Calculations on an O atom (bonded to 2 In and 2 Zn; 2.98 Å from the defect) at an O vacancy (charge +2; the missing O was bonded to 2 In and 2 Zn; nearest metals Zn at 2.2 Å, In at 2.5 Å, Zn at 2.6 Å, In at 2.7 Å and Zn at 3.6 Å) in amorphous In-Ga-Zn oxide (In:Ga:Zn = 3:1:1) with r²SCAN (remark: not checked against measurements; a learned potential made the glass; without the cell's charged background, about 0.2 eV higher per unit of positive charge; with the core hole its sign may differ) yield an initial-state oxygen 1s core-electron binding energy minus its mean value in the film without defects of 0.61 eV and an initial-state oxygen 1s core-electron binding energy minus that of the same atom without the defect of 0.16 eV.

With r²SCAN, we obtain for an O atom (bonded to 3 Ga; to 1 In and 2 Ga without the defect; 1.63 Å from the defect) at an O vacancy (charge +2; the missing O was bonded to 3 Ga; nearest metals Ga at 1.7 Å, Ga at 2.3 Å, Ga at 2.3 Å, Ga at 3.4 Å and Ga at 3.6 Å) in amorphous multicomponent oxide with In, Ga and Zn cations in a mole ratio of 1:4:1 (remark: not checked against measurements; a learned potential made the glass; without the cell's charged background, about 0.2 eV higher per unit of positive charge; with the core hole its sign may differ) an initial-state oxygen 1s core-electron binding energy minus its mean value in the film without defects of 0.44 eV and an initial-state oxygen 1s core-electron binding energy minus that of the same atom without the defect of 0.54 eV.